First-principles data

1. Eu$_{3}$(BO$_{3}$)$_{2}$ (C2/m, #12): r2SCAN largest atomic moment 6.76 μB, magnetisation 1.71 T, size of the spin polarisation at Fermi level 99 %, lead of parallel spins over the best other order 12 meV per magnetic atom
2. V$_{2}$FeB$_{6}$ (P6/mmm, #191): PBE largest atomic moment 1.05 μB, magnetisation 0.00 T, size of the spin polarisation at Fermi level 0.0 %, lead of parallel spins over the best other order -3 meV per magnetic atom